{"formula": "ruthenium metal", "sg": "P6_3/mmc", "case": "substitutional Cd on the Ru site at the maximum of the generalized stacking fault energy (GSFE) curve for 1/3[1-100] slip on the (0001) plane", "xc": "PBEsol on r²SCAN geometries", "remark": "not checked against measurements; the reference site may not be converged", "segregation energy at the site closest to the fault plane (negative = bound) [eV]": -0.836}
{"formula": "InAs", "sg": "F-43m", "case": "Ge on As's site at the coherent twin boundary on (111), a rotation twin, charge -1", "xc": "HSE06 on r²SCAN geometries", "remark": "not checked against measurements", "dopant segregation energy at the site closest to the fault plane, taken from the side of the polar fault with the lower dopant energy, negative values meaning segregation is favored [eV]": 0.020, "minimum segregation energy over sites near the planar fault, for the side of the polar fault on which the defect has the lower energy, negative if bound to the fault [eV]": 0.007}
{"formula": "platinum", "sg": "Fm-3m", "case": "silver on a platinum site at a coherent twin boundary (CTB) on (111)", "xc": "PBEsol on r²SCAN geometries", "remark": "not checked against measurements", "segregation energy at the site closest to the fault plane (negative = bound) [eV]": -0.019, "ΔE_seg (most favorable site near the fault, negative = segregation favored) [eV]": -0.038}
{"formula": "gallium(III) phosphide", "sg": "F-43m", "case": "tellurium on a phosphorus site at a coherent twin boundary (CTB) on (111), rotational twin, charge state +1", "xc": "r²SCAN (VASP)", "remark": "not checked against measurements; uncertain by about 0.005 eV from the potential step across the fault", "dopant segregation energy at the site closest to the fault plane, taken from the side of the polar fault with the lower dopant energy, negative values meaning segregation is favored [eV]": -0.040}
{"formula": "CdS", "sg": "P63mc", "case": "I on S's site at the I2 stacking fault on (0001), charge +1", "xc": "PBEsol on r²SCAN geometries", "remark": "not checked against measurements", "dopant segregation energy at the site closest to the fault plane, taken from the side of the polar fault with the lower dopant energy, negative values meaning segregation is favored [eV]": 0.016, "minimum segregation energy over sites near the planar fault, for the side of the polar fault on which the defect has the lower energy, negative if bound to the fault [eV]": 0.003}
{"formula": "BN", "sg": "F-43m", "case": "interstitial H at the intrinsic stacking fault on (111), charge +1", "xc": "PBEsol on r²SCAN geometries", "remark": "not checked against measurements", "minimum segregation energy over sites in the planar fault, for the side of the polar fault on which the defect has the lower energy, negative if bound to the fault [eV]": -0.121}
{"formula": "rhodium metal", "sg": "Fm-3m", "case": "substitutional Pd on the Rh site at the maximum of the generalized stacking fault energy (GSFE) curve for 1/6[11-2] slip on the (111) plane", "xc": "PBEsol on r²SCAN geometries", "remark": "not checked against measurements", "segregation energy at the site closest to the fault plane (negative = bound) [eV]": -0.109}
{"formula": "silicon carbide", "sg": "P6_3mc", "case": "bismuth substituting for silicon at a double Shockley-type stacking fault on (0001), (6,2) in Zhdanov notation,, 4H polytype, Zhdanov notation read towards the Si face, charge state +1", "xc": "HSE06 on r²SCAN geometries (VASP)", "remark": "not checked against measurements; uncertain by about 0.01 eV from the potential step across the fault", "segregation energy (on the site nearest the fault plane, negative if bound, from the bulk's hexagonal site, from the side of the polar fault on which the guest's energy is lower) [eV]": 0.131, "segregation energy (on the lowest site near the fault, negative if bound, from the bulk's hexagonal site, from the side of the polar fault on which the guest's energy is lower) [eV]": 0.062}
{"formula": "copper", "sg": "Fm-3m", "case": "Be_Cu at the (111) intrinsic stacking fault", "xc": "PBEsol on r²SCAN geometries", "remark": "not checked against measurements", "segregation energy at the site closest to the fault plane (negative = bound) [eV]": -0.034}
{"formula": "C_Co defect 0.1 Å beneath the Co/Si-terminated (100) surface of CoSi", "case": "optimized geometry has C off its nominal site", "xc": "r²SCAN+rVV10 on rescaled rev-vdW-DF2 geometries", "remark": "the same calculation in rev-vdW-DF2 missed its lab check on pure metals; the slab may have a lower magnetic state; reference state: run without spin, though it may be magnetic", "energy change on moving the impurity to this site from an equivalent site 4.3 Å below the surface [eV]": -2.24}
{"formula": "silicon", "sg": "Fd-3m", "case": "Au occupying an interstitial site at a (111) extrinsic fault, charge state +1", "xc": "PBEsol on rescaled r²SCAN geometries (VASP)", "remark": "not checked against measurements", "segregation energy E_seg for the most favourable site at or adjacent to the fault (negative for binding) [eV]": -0.133}
{"formula": "titanium mononitride", "sg": "Fm-3m", "case": "substitutional Mn on the Ti site at the maximum of the generalized stacking fault energy (GSFE) curve for 1/2[1-10] slip on the (110) plane", "xc": "RPBE on r²SCAN geometries", "remark": "not checked against measurements", "segregation energy at the site closest to the fault plane (negative = bound) [eV]": -0.609}